Calculated properties

| Compound | Method | Mn-Br distance to the leaving ligand in the reactant [Å] | Total Wiberg-Mayer bond order to the leaving ligand | Relaxed force constant of the bond that breaks [N/m] | Bader charge on the leaving ligand in the reactant [e] | Electronic dissociation energy to unrelaxed fragments [kJ/mol] |
|---|---|---|---|---|---|---|
| the gas-phase reaction MnBr2 → MnBr + Br | PBE0-D3(BJ) | 2.317 | 0.63 | 193 | -0.63 | 396 |